Calculated properties

loss of one O atom from adsorbed MoOCl3 to the Mo(110) surface, leaving MoCl3* and O*, at a NH precoverage of 10.7 per nm², 1.12 nm² cell | RPBE//rev-vdW-DF2 (remark: the layer rearranges into a higher form than its reference, and a lower one may exist; it may split as it lands; further bonds break past the saddle) | activation energy from the adsorbed reactant: 1.11 eV
reaction Rh(CH2CHCHCH2)(Cp)* → Rh(Cp)* + CH2CHCHCH2* on Rh(211) precovered with 11.2 H per nm², 1.78 nm² cell | r²SCAN+rVV10//rev-vdW-DF2 (remark: the same calculation in rev-vdW-DF2 missed its lab check on clean surfaces' barriers; the slab's lower magnetic state isn't used) | activation energy from the adsorbed reactant: 0.06 eV | transition-state energy relative to the gas-phase reactant: -3.40 eV
elementary step CH3OH* ⟶ CH2OH* + H* on an Ir(111) surface precovered with hexafluoroacetylacetonate at 1.9 nm⁻², 1.61 nm² cell, hfac: hexafluoroacetylacetonate | optB88-vdW//rev-vdW-DF2 (remark: the same calculation in rev-vdW-DF2 missed its lab check on clean surfaces' barriers) | activation energy from the adsorbed reactant: 1.03 eV | reverse activation energy relative to the separately adsorbed products: 0.89 eV
reaction Ru(cyclo[CH2CHCHCHCHCH])(PhEt)* → Ru(PhEt)* + cyclo[CH2CHCHCHCHCH]* on Ru(10-15), PhEt: ethylbenzene | r²SCAN+rVV10//rev-vdW-DF2 (remark: the same calculation in rev-vdW-DF2 missed its lab check; an adsorbate's ring lies on the surface, and has nearly left its metal) | activation energy from the adsorbed reactant: 0.33 eV